monoclinic HfO2 (P21/c, no. 14), Y-Cu pair (Y_Hf–Cu_i), charge +1, spin 1/2, about C1 symmetry, nucleus: O with 1 Cu at 1.91 Å, 2 Hf at 2.10 to 2.18 Å and 1 Y at 2.26 Å, 1.91 Å from the atom with the most spin by hybrid DFT (HSE06) → Fermi contact hyperfine coupling a_iso of ¹⁷O -39.4 MHz, anisotropic part b of the ¹⁷O hyperfine interaction (A∥ = a_iso + 2b) -16.3 MHz, eQV_zz/h at the ¹⁷O nucleus -3.86 MHz, nuclear quadrupole coupling asymmetry η 0.49, spin-up minus spin-down electron count in the atom's Voronoi cell 0.090 electrons, spin-up minus spin-down s occupation in the atom's PAW sphere 0.005 electrons
hexagonal La2O3 (P-3m1), Al on La's site next to Y on La's site, charge +1, spin 1/2, about C1 symmetry, nucleus: O with 1 O at 2.47 Å, 1 Y at 2.47 Å and 4 La at 2.58 to 3.17 Å, with the most spin by DD-PBE0 on HSE06 geometries (remark: a lower, rearranged state exists) → Fermi contact hyperfine coupling a_iso of ¹⁷O -40.6 MHz, anisotropic part b of the ¹⁷O hyperfine interaction (A∥ = a_iso + 2b) -113 MHz, eQV_zz/h at the ¹⁷O nucleus -13.3 MHz, spin-up minus spin-down electron count in the atom's Voronoi cell 0.767 electrons